Calculated properties

Crystal	Case	Theory	Remark	Result
the reaction NH2N* → NH2* + N* on N-terminated ε-TaN(10-11)	-	rev-vdW-DF2	this method missed its lab check	intrinsic activation energy of the surface step, from the adsorbed reactant 0.40 eV
hydroxylated α-cristobalite SiO2(101) with 4.9 single silanols per nm²	reaction O-TaCl4* + SiH4 → O-TaHCl3* + SiH3Cl (ligand swap with a co-reactant; following O-H* + TaCl5 → O-TaCl4* + HCl; the grafted Ta is bonded to one O and one OH of the surface), in-plane supercell area 1.63 nm²	ωB97M-V//r2SCAN+rVV10	not checked against measurements	precursor-state adsorption energy before reaction (negative = bound) -0.30 eV; reaction energy ΔE, separated reactants → separated products 0.54 eV; reaction energy for the lowest-energy site found, between separated reactants and separated products 0.41 eV; ΔE_rxn from the separated reactants to the adsorbed products, prior to desorption 0.16 eV; desorption energy of the gaseous product 0.38 eV
amorphous phase of In-Ga-Zn-O with 2:1:1 cation stoichiometry	O atom (bonded to 1 In and 2 Ga; 3.40 Å from the defect) at interstitial H (charge -1; as a hydroxyl; nearest metals Zn at 2.5 Å, Zn at 2.6 Å, In at 2.6 Å, In at 2.8 Å and Ga at 2.8 Å)	DFT-r2SCAN	such values missed their lab check; a learned potential made the glass; metals trap two of the electrons, and in HSE06 such forms are almost never as stable as charge +1; includes a lasting rearrangement of the glass	¹⁷O quadrupole coupling C_Q (eQV_zz/h) 5.76 MHz; EFG asymmetry parameter η 0.42
GaF3(01-12) at its fivefold site	reaction Ga* + F* + Hacac(g) → Ga(acac)* + HF(g) at a top Ga atom (originally bonded to 5 F), 2.01 nm² cell	rev-vdW-DF2//r2SCAN+rVV10	not checked against measurements	reaction energy of the ligand uptake step -1.01 eV
gas-phase dissociative electron attachment e⁻ + Si(NMe2)3(OiPr) → Si(NMe2)2(OiPr) + NMe2⁻	-	r2SCAN-D4//ωB97X-D3(BJ)	not checked against measurements	thermodynamic threshold energy at 0 K 3.48 eV
one Mo adatom on freestanding monolayer h-BN with a single V_B, in-plane lattice expanded by 2% biaxially	-	HSE06+rVV10 on r2SCAN+rVV10 geometries	not checked against measurements; leaving the opening costs more	activation energy for penetration of the sheet from the site where it lands 1.67 eV
a-InGaZnO4	Zn atom (bonded to 4 O; 2.93 Å from the defect) at an O vacancy (charge 0; the missing O was bonded to 2 In and 2 Ga; nearest metals In at 1.6 Å, Ga at 2.0 Å, Ga at 2.4 Å, In at 2.6 Å and Zn at 2.9 Å)	DFT-r2SCAN	such values missed their lab check; a learned potential made the glass	⁶⁷Zn quadrupole coupling constant (C_Q) 29.9 MHz; EFG asymmetry parameter η 0.55
Pca2_1 Hf0.5Zr0.5O2 (001) slab in vacuum (6 cation layers)	polar axis c, Hf and Zr in alternate planes, 1×2 cell, with 2 × (OH⁻ added on the positive face and H⁺ added on the negative face), doped with 1 Si for Hf per 53 Å² cell, dopants in the outermost cation layer at the polarization's positive face	LDA on r2SCAN+rVV10 geometries	not checked against measurements; sensitive to the arrangement of H	change in the vacuum level difference across the slab relative to the undoped slab (positively polarised face minus negatively polarised face) -0.14 eV
clean Si(001)-(2×1) apart from the reaction site	reaction H* + H* → H2(g) (recombinative desorption) at the two atoms of one dimer (Ge-H and Ge-H), in-plane supercell area 2.36 nm²	r2SCAN+rVV10	not checked against measurements; other bonds change too; the surface rearranged as it relaxed	reaction energy to the separated products 1.33 eV; reaction energy to the adsorbed products, before desorption 1.25 eV; desorption energy of the gaseous product 0.08 eV
Si(111):H with one H per top Si	etch step (*Si)SiBr3 + Br(g) → *Si• + SiBr4(g) (Br• breaking the last Si-Si back bond), 1.15 nm² slab cell	RPBE//r2SCAN+rVV10	not checked against measurements; without the halogen atom's spin-orbit coupling	adsorption energy of the unreacted molecule (negative = exothermic) -0.16 eV; overall reaction energy, separated reactants to separated products -1.52 eV
La-doped HfO2/SiO2 on Si(001)	model's only O atom bonded to one Hf and one Si in the amorphous HfO2 in a stack	PBEsol on HSE06 geometries	atoms' shifts narrowly missed their lab check; one small model of the interface; includes this model's interface dipole	initial-state O 1s binding-energy shift (relative to the mean line inside the amorphous SiO2 on the channel's upper face) -0.85 eV
InP(110) slab, initially bare, with Cl surface coverage of 5.4 atoms per square nanometre	1.47 nm² slab cell	r2SCAN+rVV10	a rebuilt layer, which a real surface needn't reach; from a provisional projection	ICOHP_avg,before of retained In–P back bonds for surface In that ends up bonded to 1 added Cl -4.67 eV; mean ICOHP of the intact In–P back bonds after modification, for surface In bonded to 1 added Cl -4.37 eV